First-principles data

formula  system  theory  remark  initial-state O 1s binding-energy shift (relative to its element's mean in the defect-free film) [eV]  initial-state O 1s binding-energy shift (relative to the same atom without the defect) [eV]
amorphous InGaZnO4 (cooled at 3 K/ps)  O atom (neighbours Zn at 1.84 Å (which has 4 O), Ga at 1.88 Å (5 O), In at 2.14 Å (6 O); 2.32 Å from the defect) at an O vacancy (charge 0; the missing O was bonded to 1 In, 1 Ga and 2 Zn; nearest metals Ga at 1.6 Å, Zn at 1.9 Å, Zn at 2.5 Å, In at 2.5 Å and Ga at 3.5 Å)  r²SCAN  not checked against measurements; a learned potential made the glass; with the core hole its sign may differ  -0.56  0.35